First-principles data

Within GGA-PBEsol, a chlorine-for-oxygen substitution in SrLa$_2$AlO (P2/m, #10) (1 in 6) is found to have a D(E) averaged from about 0.4 eV below to about 0.4 eV above E$_F$ of 0.607 states/eV per atom.
Within r²SCAN+rVV10, a (100)-oriented surface of Co$_2$WSi$_2$ (I4/mmm, #139) (7.0 Å film) is found to have a D(E) averaged from about 0.2 eV below to about 0.2 eV above E$_F$ of 0.720 states/eV per atom.